According to vdW-DF2, IrTi2 [I4/mcm, tetragonal] (remark: doubtful: it includes the strain energy of another functional's geometry) has a formation energy per atom of -0.56 eV per atom. At the PET-OMAD-S (machine-learned potential) level, In4NSb3 [I-42m, tetragonal] shows a formation energy per atom of 0.04 eV per atom. At the HSE level, CsTlVF2Br4 [I-4m2] shows a formation energy per atom of -1.86 eV per atom. According to r²SCAN, Na9PTe3 [Pm-3m, cubic] has a formation energy per atom of -0.90 eV per atom. At the rVV10 level, C8H8O2Se2 [P-1, triclinic] shows a formation energy per atom of -0.18 eV per atom. According to RPA@r2SCAN, Pd3Sb [Pm-3m, cubic] has a formation energy per atom of -0.41 eV per atom. According to r²SCAN, Al7P4Sb3 [R3m, rhombohedral] has a formation energy per atom of -0.44 eV per atom. At the PET-OMAD-S (machine-learned potential) level, Cu2C3S3 [P-1, triclinic] shows a formation energy per atom of 0.05 eV per atom.